Calculated properties

Task: estimate the rev-vdW-DF2 result for the reaction Cu(hfac)(cod)(g) + 11/2 O3(g) → Cu(s) + cod(g) + 5/4 CF4(g) + 15/4 CO2(g) + 11/2 O2(g) + HF(g) (cod: 1,5-cyclooctadiene, hfac: hexafluoroacetylacetonate) (remark: this method missed its lab check, putting depositions too far uphill).
Answer: electronic energy of reaction -19.75 eV, Gibbs free energy of reaction at 200 °C and 1 bar partial pressure of each gas -23.99 eV, Gibbs free energy of reaction at 300 °C and 1 bar partial pressure of each gas -24.86 eV and Gibbs free energy of reaction at 400 °C and 1 bar partial pressure of each gas -25.71 eV

Task: estimate the r2SCAN result for AlSb (F-43m) with Ge on 6.25% of the Sb sites (1.1×10²¹ cm⁻³) (periodic array of neutral dopants, at the undoped r2SCAN+rVV10 lattice, site symmetry -43m) (remark: not checked against measurements).
Answer: mean nearest-neighbour distance of germanium 2.481 angstrom, off-site displacement of the germanium atom 0.00 angstrom and average first-shell distance around the replaced atom in the undoped lattice 2.667 angstrom